Simulation summary

Task: estimate the RPBE//r²SCAN+rVV10 result for the reaction Si2H5* + H* → SiH2* + SiH4(g) (elimination from an adsorbed fragment; the group's SiH3 leaves with the other site's H, and its Si atom bonds to that site) at two bonded surface atoms (Si-Si2H5 and Si-H) on otherwise H-passivated Si(110) surface (lateral cell size 1.25 nm²) (remark: not checked against measurements; a lower path may exist).
Answer: energy barrier 2.87 eV and reverse barrier from the adsorbed products 1.53 eV

Q: What does HSE06-D3(BJ)//r²SCAN+rVV10 give for the reaction SiCl4(g) → SiCl3* + Cl* (dissociative adsorption) at two neighbouring atoms of a step's edge (bare Si and bare Si) on otherwise H-passivated 4H-SiC(000-1) surface with bilayer-high steps (lateral cell area of 2.62 nm²) (remark: r2SCAN+rVV10 missed its lab check on barriers; a spin crossing wasn't calculated; its electronic state is in doubt)?
A: The forward reaction barrier from the adsorbed state is 0.44 eV, the reverse barrier is 3.40 eV and the energetic span of the reaction path (largest rise from any state to a later one) is 0.44 eV.

Q: What does rev-vdW-DF2//r²SCAN+rVV10 give for the reaction SiH2CH3* → SiH* + CH4(g) (elimination from an adsorbed fragment; the group's CH3 leaves with one of its own H atoms) at the two atoms of one dimer (Ge-SiH2CH3 and Ge-H) on otherwise H-covered Si(001)-2×1 (2.36 nm² cell) (remark: not checked against measurements)?
A: The energy barrier is 2.61 eV and the reverse barrier from the adsorbed products is 1.13 eV.

Task: estimate the optB88-vdW//r²SCAN+rVV10 result for the reaction SiMe3(NMe2) → SiMe3* + NMe2* (opening one of the surface's Si-N bonds; SiMe3(NMe2) = (dimethylamino)trimethylsilane) on amorphous Si3N4 slab terminated by F (4.3 per nm²) and NH (4.3 per nm²) (slab cell with a surface area of 1.16 nm²) (remark: r2SCAN+rVV10 missed its lab check on barriers; its edge-sharing tetrahedra may be unusually reactive; one patch of a glass that a learned potential made; the saddle covers only part of the step; the slab has a lower form).
Answer: transition-state energy relative to the adsorbed state 1.01 eV and saddle-point energy relative to the isolated reactants 0.10 eV

Q: What does HSE06-D3(BJ)//r²SCAN+rVV10 with a ωB97M-V cluster correction give for the etch step (*O)2TiF2 + HF(g) + H2O(g) → (*O)TiF3 + *OH + H2O(g) (HF breaking the Ti-O back bond, with H2O as the proton's relay; once the site has reacted with 1 HF; Ti in place of the reacting Si atom; the site also has a dative bond to *OH) on α-cristobalite SiO2(101) with 4.9 single silanols per nm² (1.63 nm² cell) (remark: r2SCAN+rVV10 missed its lab check on barriers)?
A: The ΔE‡ relative to the adsorbed reactants is 0.59 eV, the ΔE_TS vs. isolated reactants is -0.68 eV, the reverse barrier from the adsorbed products is 0.16 eV and the effective activation energy E_a,eff (largest rise from any state to any subsequent state, desorption included) is 0.90 eV.

Q: What does RPBE//r²SCAN+rVV10 give for the reaction O-H* + WF6 → O-WF5* + HF (first ligand exchange) on hydroxylated monoclinic HfO2(001), with 7.6 bridging OH per nm² (lateral cell size 1.06 nm²) (remark: r2SCAN+rVV10 missed its lab check on barriers; a barrierless path may exist; other bonds change too; the saddle may be that of another motion)?
A: The activation barrier (from an intermediate) is 0.86 eV, the ΔE_TS (vs. separated reactants) is 1.01 eV and the reverse barrier (from an intermediate) is 0.81 eV.

Q: What does ωB97M-V//r²SCAN+rVV10 give for the reaction O-H* + PCl3 → O-PCl2* + HCl on a-Si2N2O surface with 1.7 NH2 nm⁻², 3.4 OH nm⁻² and 3.4 NH nm⁻² (slab cell with a surface area of 1.18 nm²) (remark: r2SCAN+rVV10 missed its lab check on barriers; its edge-sharing tetrahedra may be unusually reactive; one patch of a glass that a learned potential made; the slab has a lower form)?
A: The transition-state energy relative to the adsorbed state is 1.19 eV and the saddle-point energy relative to the isolated reactants is 0.62 eV.

Task: estimate the HSE06-D3(BJ)//r²SCAN+rVV10 with a CCSD(T) cluster correction result for the etch step (*Ge)3GeH + HBr(g) → (*Ge)3GeBr + H2(g) (HBr replacing H) on Ge(111), with one H on each top Ge atom (1.25 nm² cell) (remark: r2SCAN+rVV10 missed its lab check on barriers).
Answer: ΔE‡ relative to the adsorbed reactants 1.33 eV, ΔE_TS vs. isolated reactants 1.18 eV, reverse barrier from the adsorbed products 2.11 eV and effective activation energy E_a,eff (largest rise from any state to any subsequent state, desorption included) 1.33 eV